formula & system & theory & remark & molecular adsorption energy (negative if bound) [eV] \\
\hline
amorphous Si$_3$N$_4$, surface groups: 4.3 NH$_2$/nm² + 4.3 NH/nm² & tricarbonyl(trimethylenemethane)ruthenium adsorbed on a full inhibitor layer of HCOOH (bound by HCOOH + NH2* → CHO2* + NH3; 4.3 per nm²), simulation cell cross-section 1.16 nm² & HSE06-D3(BJ)//r²SCAN+rVV10 & not checked against measurements; one patch of a glass that a learned potential made; the slab has a lower form & -0.65 \\